First-principles data

Task: estimate the LAK + Landauer transport result for H at the Σ11 (113)[1-10] STGB of Cu (fcc) (interstitially segregated, 1.18 solute atoms per square nanometre) (remark: the same calculation in r2SCAN missed its lab check on pure metals' clean boundaries; may not be converged).
Answer: solute contribution to the specific grain boundary resistance 0.0223 fΩ m², area-normalized resistance 0.0893 fΩ m², mean electron reflectivity 9.17 % and areal Landauer conductance 1.028 ×10¹⁵ S/m²

Task: estimate the r2SCAN result for Ga migration by the vacancy mechanism in NiSi [Pnma] (on Si's site, paired with a vacancy of Si, axes b < a < c, rich limits set by the pure elements or spontaneous vacancies, ignoring other compounds) (remark: this method missed its lab check; an upper bound; diffusion in real samples may be far faster).
Answer: diffusion activation energy at the equilibrium vacancy concentration under Ni-rich conditions 2.23 eV and diffusion activation energy at the equilibrium vacancy concentration under Si-rich conditions 3.18 eV

Task: estimate the ωB97M-V/SMD//B3LYP-D4 result for the aqueous cleavage of the Si-C bond of Si(OH)3-CH2Cl (a cluster model of a low-k film, as made or after a plasma) by HF2⁻ (extra explicit waters: 3, etchant: 1 M, mechanism: associative) (remark: this method missed its lab check).
Answer: activation free energy at 25 °C (largest rise from the reactants or any earlier minimum) 128.2 kJ/mol, log10(k_Eyring/s⁻¹) per bond at 25 °C with 1 mol/L etchant -9.7 and log10 of the bimolecular Eyring rate constant per bond (L mol⁻¹ s⁻¹, 25 °C, dilute limit) -9.7

Task: estimate the r2SCAN result for an In atom (bonded to 6 O at 2.09 to 2.39 Å) in amorphous In-Zn-O with In:Zn = 2:1 (quenched structure 1, no defects) (remark: such values missed their lab check, which had only other elements; a learned potential made the glass).
Answer: C_Q(¹¹⁵In) 262 MHz and electric field gradient asymmetry parameter 0.63

Task: estimate the rev-vdW-DF2 result for decomposition of adsorbed Ru(C2H5)Cl(CO)3 to adsorbed RuCl(CO)3 and adsorbed C2H5 on the Ru(0001) surface (remark: this method puts whole depositions too far uphill; a ligand is bound by another atom than usual).
Answer: surface reaction energy ΔE, each adsorbate in its own cell -0.71 eV

Task: estimate the r2SCAN result for C_i diffusion in wurtzite zinc monoxide (path: the lowest for long-range travel within one plane, charge +4) (remark: a rival form or path lies close; not checked against measurements).
Answer: lowest eigenvalue of the saddle-point elastic dipole tensor relative to the orientation-averaged ground state (positive for lattice expansion) -5.5 eV, second-largest eigenvalue of the migration dipole tensor P_sad − ⟨P_gs⟩, ground state averaged over its orientations, positive sign for dilation -2.6 eV and maximum eigenvalue of the elastic dipole difference P_saddle − ⟨P_gs⟩, with ⟨ ⟩ the average over orientations (positive = expansive) 1.0 eV

Q: What does binary-encounter-Bethe (BEB) theory on Hartree-Fock orbitals with an ωB97M-V threshold give for gaseous RuO(OH)2 (name: dihydroxooxoruthenium) (remark: not checked against measurements; Hartree-Fock's electronic state may differ from DFT's; a ground state's spin is unsure)?
A: The total ionization cross section at an incident electron energy of 70 eV is 8.72 Å², the total ionization cross section at an incident electron energy of 100 eV is 9.02 Å², the total ionization cross section at an incident electron energy of 200 eV is 7.88 Å², the total ionization cross section at an incident electron energy of 500 eV is 5.00 Å² and the total ionization cross section at an incident electron energy of 1000 eV is 3.13 Å².

Q: What does PBE0-D3(BJ) on r2SCAN+rVV10 geometries give for the reaction Si-O + NH3 → Si-NH2 + H-O of one molecule with one Si-O bond in methyl-terminated OSG (SiCOH) with Me/Si = 1.0 (Si22C22O33H66 cell) (for one representative 1.63 Å Si–O bond, attacked Si coordinated by 3 O and 1 C, leaving O by 2 Si, Si–O–Si angle 133°) (remark: the glass is a bond-switching model)?
A: The calculated Γ-point band gap of the cell before the molecule is introduced is 7.60 eV, the calculated E_g(Γ) of the cell in the reactant complex is 7.03 eV, the calculated Γ-point band gap of the cell at the transition state is 6.90 eV and the calculated E_g (supercell, Γ, product state) is 7.06 eV.

Q: What does PBEsol ΔSCF on r2SCAN+rVV10 geometries give for an O atom (bonded to H and O) of intact adsorbed H2O2 on bare Ir(111) surface (adsorbate coverage of 0.98 per nm²) (remark: not checked against measurements; at best metastable, as a reacted form is lower)?
A: The O 1s core-electron binding energy shift (ΔCEBE) relative to O bonded to H and O in the free H2O2 molecule, corrected by adding the adsorbate-free surface's work function is -3.70 eV.

Q: What does LAK on r2SCAN geometries give for an In atom (bonded to 6 O at 2.08 to 2.49 Å) in low-density amorphous InGaZnO4 (5.53 g/cm³) (quenched structure 1, no defects) (remark: such values missed their lab check, which had only other elements; a learned potential made the glass; the sign means little, as η is near 1)?
A: The C_Q(¹¹⁵In) is -139 MHz.

Q: What does r2SCAN + transition-state theory give for H interstitial in amorphous Ga2O3 (site-averaged value) (remark: a learned potential made the glass; not checked against measurements; in r2SCAN it would probably ionise first at some sites)?
A: The log₁₀ Γ (Γ in s⁻¹), minimum-barrier H hop between metal sites, charge -1, T = 100 °C is 1.4, the log₁₀ Γ (Γ in s⁻¹), minimum-barrier H hop between metal sites, charge -1, T = 250 °C is 4.8 and the log₁₀ Γ (Γ in s⁻¹), minimum-barrier H hop between metal sites, charge -1, T = 400 °C is 6.6.

Task: estimate the HSE06 (relaxed in HSE06) + transition-state theory with r2SCAN prefactors result for an O vacancy holding one H in amorphous In-Ga oxide (In:Ga = 1:5) (mean over sites) (remark: a learned potential made the glass; not checked against measurements).
Answer: order of magnitude (log10) of the per-second rate of the lowest-barrier hop from H on metal to hydroxyl at 100 °C, charge +1 -3.5, order of magnitude (log10) of the per-second rate of the lowest-barrier hop from H on metal to hydroxyl at 250 °C, charge +1 1.3 and order of magnitude (log10) of the per-second rate of the lowest-barrier hop from H on metal to hydroxyl at 400 °C, charge +1 4.0

Q: What does ωB97M-V//PBE0-D3(BJ) give for the gas-phase reaction Al(CH3CH(CH2)CH3)2(CH3O) → Al(CH3CH(CH2)CH3)(CH3O)(CH3) + CH3CHCH2 (remark: this method missed its lab check)?
A: The Δ_rH(298 K) is 77.6 kJ/mol.

Q: What does optB88-vdW//rev-vdW-DF2 give for dissociation of adsorbed SiCl3N(CH3)2 into adsorbed SiCl2N(CH3)2 and an adsorbed Cl atom on Si-terminated PtSi(011) (axes b < a < c) (remark: the same calculation in rev-vdW-DF2 missed its lab check)?
A: The transition-state energy relative to the adsorbed reactant is 0.64 eV and the transition-state energy referenced to the vapor-phase reactant is -0.36 eV.

Task: estimate the PBE0-D3(BJ)//ωB97X-D3(BJ) result for the gas-phase dissociative electron attachment e⁻ + CHF2CHF → CHF2CH + F⁻ (parent molecule: 1,2,2-trifluoroethyl radical) (remark: not checked against measurements).
Answer: thermodynamic threshold energy at 0 K 1.93 eV

Task: estimate the PBEsol result for Ge diffusion along the Σ5(310)[001] STGB in fcc Au (remark: the same calculation in r2SCAN missed its lab check; may depend on the cell's width).
Answer: [001] diffusion activation energy, migration plus any defect formation 0.73 eV, activation energy in the easiest direction minus the bulk value -0.29 eV and difference between grain-boundary and bulk activation energies plus segregation energy (lowest-barrier direction) -0.93 eV